Simulation summary

[r²SCAN+D3(BJ)-ATM] monoclinic BiAgBaS3 (010) surface (space group P21/m), 8.2 Å slab: ionization energy = 4.9 eV
[optB88-vdW] monoclinic SnGeSe2 (space group Cm), neutral interstitial selenium, 48-atom simulation cell, with respect to the elemental phases (remark: doubtful: it includes the strain energy of another functional's geometry): E_form = 2.6 eV
[PET-MAD-S 1.6 (machine-learned potential)] cubic BiCu6AsS8 (space group F-43m): polycrystalline shear wave velocity = 2.054 km/s, Debye temperature (elastic) = 257.3 K
[LDA] rhombohedral Al2PSb (11-20) surface (space group R3m), 6.2 Å slab: ionization energy = 5.3 eV
[PBEsol+D3(BJ)] triclinic Ga5In2P6As (space group P1), neutral missing phosphorus atom (site 1 of 6), 42-atom simulation cell, with respect to the elemental phases (remark: doubtful: it includes the strain energy of another functional's geometry): E_form = 2.7 eV
[r²SCAN] Ni3Sb2As2 (space group P21/c), Co substituting for Ni (8-fold site), 1 in 12: density of states within about 0.4 eV of the Fermi energy = 0.484 states/eV per atom
[rVV10] rhombohedral HfSeHBr (space group R3m): bulk elastic modulus = 44 GPa
[r²SCAN+D3(BJ)] monoclinic Zr4HfSe10 (space group C2/m), neutral missing selenium atom (site 1 of 5), supercell size: 30 atoms (remark: doubtful: the moment doesn't fit the electron count, so bands are partly filled on this k-mesh): net magnetic moment of the simulation cell (spin only) = 0.624 Bohr magnetons, largest on-site spin moment = 0.073 Bohr magnetons
[r²SCAN+rVV10] 3R-WS2 (remark: doubtful: it includes the strain energy of another functional's geometry): formation enthalpy = -1.0 eV per atom; vs experimental value: WS2 (P63/mmc): formation enthalpy = -62 kcal/mol (298 K)
[HSE06] cubic MgBa2SbO6 (space group Fm-3m), neutral interstitial nitrogen, supercell size: 30 atoms: density of states within about 0.4 eV of the Fermi energy = 0.001 states/eV per atom
[r²SCAN] trigonal Au2CaBaAs2 (11-20) surface (space group P-3m1), 8.9 Å slab (remark: doubtful: it includes the strain energy of another functional's geometry): surface energy σ = 0.8 J/m2
[OFR2] orthorhombic WNbS3Te (space group Pmm2): density of states within about 0.4 eV of the Fermi energy = 0.457 states/eV per atom